Computed values

Compound; Case; Method; Remark; Result
O dangling bond (backed by two Hf) with F in place of the O near the interface of amorphous HfO2 on monolayer WS2; in the amorphous HfO2, 1.2 Å away from interface 1; HISS; "one site in one model; not checked against measurements"; passivation reaction energy (negative if exothermic) exchanging atoms with F2 molecules and O2 molecules (Fermi level at mid-gap of monolayer WS2) -2.31 eV
an O dangling bond (backed by one Ge) with F in place of the O near the interface of GeO2 on Ge(001); 5.0 Å into the amorphous GeO2 from interface 2; HSE06; "one site in one model; not checked against measurements"; ΔE_rxn for passivation against F2 and O2 molecules at a mid-gap EF of Ge (negative exothermic) -3.18 eV